Calculated properties

Task: estimate the SevenNet-l3i5 (machine-learned potential) result for tetragonal NbAlSrBaO6 (I4/mmm, tetragonal) (remark: doubtful: the cell and its end members may not have kept one structure).
Answer: energy of mixing from Sr2AlNbO6 and Ba2AlNbO6 in the P4/mmm structure 5.418 meV/atom